Q: What does r2SCAN+rVV10 give for the reaction HF(g) → HF(surface, split or whole) on m-HfO$_2$($\bar{1}$11), initially bare, θ(HF) = 3.1 nm⁻² (1.31 nm² surface cell) (remark: not checked against measurements; a rebuilt layer, which a real surface needn't reach)?
A: The mean ΔE$_{rxn}$ from zero up to this coverage is -2.11 eV and the average reaction energy from 1.5 per nm² to this coverage is -2.00 eV.

Task: estimate the HSE06//r2SCAN+rVV10 result for the reaction 1/2 Br2(g) → Br(surface) on initially unpassivated, dimerized silicon (100) in the buckled p(2×2) structure, after adsorbing 8.5 bromine atoms per nm² (1.18 nm² surface cell) (remark: r2SCAN+rVV10 missed its lab check on metals; a rebuilt layer, which a real surface needn't reach).
Answer: mean ΔE$_{rxn}$ from zero up to this coverage -1.77 eV and average reaction energy from 6.8 per nm² to this coverage 0.15 eV

Q: What does RPBE//r2SCAN+rVV10 give for the reaction OH(surface) + 1/2 F2(g) → F(surface) + 1/2 O2(g) + 1/2 H2(g) on Si0.5Ge0.5(100), with OH on each dimer's Si and H on its Ge, on alternate sides of the row, after replacing 1.6 OH per nm² by F (1.23 nm² cell) (remark: r2SCAN+rVV10 missed its lab check on metals; one random arrangement of the alloy)?
A: The mean ΔE$_{rxn}$ from zero up to this coverage is -0.78 eV.

Q: What does rev-vdW-DF2//r2SCAN+rVV10 give for the reaction F(g) → F(surface) on bare Al(111) following fluorine adsorption, 14.5 × 10¹⁴ cm⁻² F added (0.83 nm² surface cell) (remark: r2SCAN+rVV10 missed its lab check; a rebuilt layer, which a real surface needn't reach)?
A: The mean ΔE$_{rxn}$ from zero up to this coverage is -5.68 eV.

Task: estimate the RPBE//r2SCAN+rVV10 result for the reaction HCl(g) → HCl(surface, split or whole) on rearranged form of amorphous SiO2 with OH, after adsorbing 1.4 HCl per nm² (1.45 nm² cell) (remark: not checked against measurements; a rebuilt layer, which a real surface needn't reach; one patch of a glass that a learned potential made).
Answer: mean ΔE$_{rxn}$ from zero up to this coverage -0.29 eV and average reaction energy from 0.7 per nm² to this coverage -0.38 eV

Q: What does r2SCAN+rVV10 give for the reaction O(surface) + Cl2(g) → 2 Cl(surface) + 1/2 O2(g) on initially pristine α-Al$_2$O$_3$(0001) after substitution of 2 Cl for each of 0.7 O atoms per nm² (1.37 nm² surface cell) (remark: not checked against measurements)?
A: The mean ΔE$_{rxn}$ from zero up to this coverage is -1.11 eV.

Q: What does r2SCAN+rVV10 give for the reaction 1/2 O2(g) → O(surface) on initially unpassivated TiN(100) with oxygen adsorbed to an areal density of 5.6 atoms/nm² (0.71 nm² surface cell) (remark: not checked against measurements; a rebuilt layer, which a real surface needn't reach)?
A: The mean ΔE$_{rxn}$ from zero up to this coverage is -3.48 eV and the average reaction energy from 2.8 per nm² to this coverage is -3.83 eV.

Q: What does RPBE//r2SCAN+rVV10 give for the reaction H(g) → H(surface) on initially bare Ge(100), with buckled dimers (p(2×2)), after adsorbing 12.5 H per nm² (1.28 nm² cell) (remark: r2SCAN+rVV10 missed its lab check on metals; a rebuilt layer, which a real surface needn't reach)?
A: The mean ΔE$_{rxn}$ from zero up to this coverage is -2.38 eV.

Q: What does RPBE//r2SCAN+rVV10 give for the reaction HF(g) → HF(surface, split or whole) on F/NH-terminated β-Si$_3$N$_4$(0001) (6.0 F/nm², 6.0 NH/nm²) after adsorption of 1.3 HF/nm² (1.50 nm² surface cell) (remark: not checked against measurements; a rebuilt layer, which a real surface needn't reach)?
A: The mean ΔE$_{rxn}$ from zero up to this coverage is -0.67 eV and the average reaction energy from 0.7 per nm² to this coverage is -1.32 eV.

Task: estimate the RPBE//r2SCAN+rVV10 result for the reaction HBr(g) → HBr(surface, split or whole) on originally adsorbate-free (101) facet of anatase TiO$_2$ after an uptake of 1.7 HBr per nm² (1.16 nm² surface cell) (remark: not checked against measurements).
Answer: mean ΔE$_{rxn}$ from zero up to this coverage -0.49 eV and average reaction energy from 0.9 per nm² to this coverage -0.55 eV

Q: What does rev-vdW-DF2//r2SCAN+rVV10 give for the reaction 1/2 Cl2(g) → Cl(surface) on bare Cu(100) following chlorine adsorption, 11.8 × 10¹⁴ cm⁻² Cl added (1.01 nm² surface cell) (remark: r2SCAN+rVV10 missed its lab check; a rebuilt layer, which a real surface needn't reach)?
A: The mean ΔE$_{rxn}$ from zero up to this coverage is -1.59 eV and the average reaction energy from 7.9 per nm² to this coverage is -0.69 eV.